Calculated properties

With r²SCAN+rVV10 with HSE06 band edges, we obtain for a ZrSeS/GeSe van der Waals heterostructure (remark: unreliable, as it has next to no gap; this method failed a lab check: barrier for holes) a valence band offset Ev(GeSe) − Ev(ZrSeS) of 1.022 eV.

With r²SCAN+rVV10 with HSE06 band edges, we obtain for MoS2 on HfSeS (remark: this method failed a lab check: barrier for holes) a valence band offset Ev(HfSeS) − Ev(MoS2) of 0.110 eV.

With r²SCAN+rVV10 with HSE06 band edges, we obtain for a HgI2/WSi2N4 van der Waals heterostructure (remark: this method failed a lab check: barrier for holes) a valence band offset Ev(WSi2N4) − Ev(HgI2) of 0.783 eV.

Calculations on WSeTe on PdS2 with r²SCAN+rVV10 with HSE06 band edges (remark: this method failed a lab check: barrier for holes) yield a valence band offset Ev(PdS2) − Ev(WSeTe) of -1.477 eV.

Calculations on a MoxW1−xTe2 (x = 0.5)/In2Se3-oct van der Waals heterostructure with r²SCAN+rVV10 with HSE06 band edges (remark: unreliable, as it has next to no gap; this method failed a lab check: barrier for holes) yield a valence band offset Ev(In2Se3-oct) − Ev(Mo0.5W0.5Te2) of -1.695 eV.

With r²SCAN+rVV10 with HSE06 band edges, we obtain for a PtTeS/PtTe2 van der Waals heterostructure (remark: unreliable, as it has next to no gap; this method failed a lab check: barrier for holes) a valence band offset Ev(PtTe2) − Ev(PtTeS) of 1.324 eV.

Calculations on GaTe on BiI3 with r²SCAN+rVV10 with HSE06 band edges (remark: this method failed a lab check: barrier for holes) yield a valence band offset Ev(BiI3) − Ev(GaTe) of -1.165 eV.

With r²SCAN+rVV10 with HSE06 band edges, we obtain for PtS2 on WSeTe (remark: this method failed a lab check: barrier for holes) a valence band offset Ev(WSeTe) − Ev(PtS2) of 2.115 eV.

Calculations on Mo0.75W0.25Te2 on WTeS with r²SCAN+rVV10 with HSE06 band edges (remark: this method failed a lab check: barrier for holes) yield a valence band offset Ev(WTeS) − Ev(Mo0.75W0.25Te2) of -0.946 eV.

Calculations on a CdI2/BiI3 van der Waals heterostructure with r²SCAN+rVV10 with HSE06 band edges (remark: this method failed a lab check: barrier for holes) yield a valence band offset Ev(BiI3) − Ev(CdI2) of -0.142 eV.

Calculations on a TeO2/SnS van der Waals heterostructure with r²SCAN+rVV10 with HSE06 band edges (remark: this method failed a lab check: barrier for holes) yield a valence band offset Ev(SnS) − Ev(TeO2) of 1.550 eV.

Calculations on MoSi2N4 on GaS with r²SCAN+rVV10 with HSE06 band edges (remark: this method failed a lab check: barrier for holes) yield a valence band offset Ev(GaS) − Ev(MoSi2N4) of -0.842 eV.

Calculations on a HfSSe/MoxW1−xSe2 (x = 0.75) van der Waals heterostructure with r²SCAN+rVV10 with HSE06 band edges (remark: this method failed a lab check: barrier for holes) yield a valence band offset Ev(Mo0.75W0.25Se2) − Ev(HfSSe) of 0.637 eV.

Calculations on PtSeS on BiOBr with r²SCAN+rVV10 with HSE06 band edges (remark: this method failed a lab check: barrier for holes) yield a valence band offset Ev(BiOBr) − Ev(PtSeS) of -1.192 eV.

Calculations on WS2 on GaS with r²SCAN+rVV10 with HSE06 band edges (remark: this method failed a lab check: barrier for holes) yield a valence band offset Ev(GaS) − Ev(WS2) of -0.966 eV.

With r²SCAN+rVV10 with HSE06 band edges, we obtain for a GeH/PtTeSe van der Waals heterostructure (remark: this method failed a lab check: barrier for holes) a valence band offset Ev(PtTeSe) − Ev(GeH) of -0.527 eV.